First-principles data

CuCo3 in P-6m2, +3.38% shear strain between [1-100] and [0001] | PBE (remark: doubtful) | shear component of the stress tensor 2.199 GPa